Simulation summary

gas-phase dissociative ionization e⁻ + ZrF4(NHMe2) → ZrF4 + HNMe2⁺ + 2 e⁻ by ωB97M-V//ωB97X-D3(BJ) (remark: not checked against measurements) -> thermodynamic energy threshold E_thr at 0 K 9.33 eV
gas-phase reaction e + RuI₂ → RuI + I⁺ + 2e by PBE0-D3(BJ)//ωB97X-D3(BJ) (remark: not checked against measurements; includes a large, rough spin-orbit shift) -> thermodynamic energy threshold E_thr at 0 K 13.20 eV
the gas-phase ion-pair formation e⁻ + CuCl(CO) → CuCl⁻ + CO⁺ + e⁻ by r2SCAN-D4//ωB97X-D3(BJ) (remark: not checked against measurements) -> thermodynamic energy threshold E_thr at 0 K 14.53 eV
gas-phase negative ion formation via e⁻ + HfCl(OH)₂ → Hf(OH)₂⁻ + Cl by CCSD(T)//ωB97X-D3(BJ) (remark: not checked against measurements) -> thermodynamic energy threshold E_thr at 0 K 4.82 eV
gas-phase dissociative ionization e⁻ + SiH(OMe)2 → SiH(OMe)⁺ + OCH3 + 2 e⁻ by CCSD(T)//ωB97X-D3(BJ) (remark: not checked against measurements) -> thermodynamic energy threshold E_thr at 0 K 11.80 eV
dissociative electron attachment to gas-phase InF₃ yielding F⁻ and InF₂ by B2GP-PLYP-D3(BJ)//ωB97X-D3(BJ) (remark: not checked against measurements) -> thermodynamic energy threshold E_thr at 0 K 0.95 eV
the gas-phase dissociative ionization e⁻ + iPrCp → C8H10⁺ (SMILES CC(C)C1=CC=C[C]1) (rearranged) + H + 2 e⁻, parent molecule: isopropylcyclopentadienyl radical by r2SCAN-D4//ωB97X-D3(BJ) (remark: not checked against measurements) -> thermodynamic energy threshold E_thr at 0 K 11.83 eV
gas-phase electron-impact dissociative ionization e + NiPr₂ → (CH₃)₂CHNC(CH₃)₂⁺ + H + 2e, parent molecule: diisopropylaminyl radical by ωB97M-V//ωB97X-D3(BJ) (remark: not checked against measurements) -> thermodynamic energy threshold E_thr at 0 K 9.30 eV
the gas-phase dissociative electron attachment e⁻ + CHFI2 → CHFI + I⁻ by PBE0-D3(BJ)//ωB97X-D3(BJ) (remark: not checked against measurements) -> thermodynamic energy threshold E_thr at 0 K -0.93 eV
gas-phase electron-impact dissociative ionization e + AlCl₂(SH) → AlCl(SH)⁺ + Cl + 2e by r2SCAN-D4//ωB97X-D3(BJ) (remark: not checked against measurements) -> thermodynamic energy threshold E_thr at 0 K 12.50 eV
gas-phase ion-pair formation e⁻ + Si(OEt)2 → Si(OEt)⁺ + OEt⁻ + e⁻ by B2GP-PLYP-D3(BJ)//ωB97X-D3(BJ) (remark: not checked against measurements) -> thermodynamic energy threshold E_thr at 0 K 9.17 eV
the gas-phase dissociative ionization e⁻ + AlF3(C2H4) → AlF2(C2H4) + F⁺ + 2 e⁻ by ωB97M-V//ωB97X-D3(BJ) (remark: not checked against measurements) -> thermodynamic energy threshold E_thr at 0 K 23.67 eV
gas-phase dissociative electron attachment e⁻ + TiCp(OMe) → TiCp⁻ + OCH3 by B2GP-PLYP-D3(BJ)//ωB97X-D3(BJ) (remark: not checked against measurements; a ground state's spin is unsure) -> thermodynamic energy threshold E_thr at 0 K 4.65 eV
gas-phase reaction e + HfCl₂Br₂ → HfCl₂Br + Br⁺ + 2e by r2SCAN-D4//ωB97X-D3(BJ) (remark: not checked against measurements) -> thermodynamic energy threshold E_thr at 0 K 16.38 eV
gas-phase ion-pair formation e⁻ + SnMe(SiH3) → Sn(SiH3)⁺ + CH3⁻ + e⁻ by B2GP-PLYP-D3(BJ)//ωB97X-D3(BJ) (remark: not checked against measurements) -> thermodynamic energy threshold E_thr at 0 K 9.38 eV
the gas-phase dissociative ionization e⁻ + SFBr → SF⁺ + Br + 2 e⁻ by PBE0-D3(BJ)//ωB97X-D3(BJ) (remark: not checked against measurements) -> thermodynamic energy threshold E_thr at 0 K 12.45 eV